Simulation summary

- Rb2MoI4Br2 (I4/mmm): r2SCAN+rVV10 density of electronic states g(E) within roughly 0.2 eV on either side of the Fermi level 0.460 states/eV per atom, degree of spin polarisation around E_F 99.44 %, highest spin magnetic moment among all atomic sites 1.709 Bohr magnetons